Simulation summary

YSiS (No. 129) by r²SCAN => G-modulus 59 GPa, Young's modulus (Y) 146 GPa
Ca4TlPb3 (I4/mmm) by r²SCAN => E$_{p}$,mid/E$_{p}$,max of the three principal plasma energies 1, flat-surface absorptance averaged over the solar spectrum 33 %, luminous transmittance in daylight (10 nm film) 51 %, plasmonic figure of merit −ε′/ε″ at 800 nm 1.45, optical reflectance for 800 nm light 75 %, reflectivity difference ΔR between polarisations at λ = 800 nm 35 points